Crystal & Symmetry & System & Functional & Remark & Result \\
\hline
tetragonal AISe & - & Nb_In, substituted fraction x = 1/8 & PBE0 & - & theoretical gap between filled and empty levels 1.067 eV; net spin moment of the cell 2 μB; largest spin moment on one atom 1.395 μB \\
thallous molybdate & C2, no. 5 & W_Mo, substituted fraction x = 1/4 & DFT-PBEsol & doubtful: two programs disagree under PBEsol & substitution energy -0.51 eV \\
Mo3 S4 Se4 Ti1 & P3m1, no. 156 & - & GFN1-xTB (tight binding) & doubtful: it relaxed to a cell whose proportions differ from the given one's by over 8% & density of states within about 0.4 eV of the Fermi level 0.229 states/eV per atom \\
Ca4 Ge1 Se5 & I4, no. 79 & - & DFT-r2SCAN & - & formation energy -1.87 eV/atom \\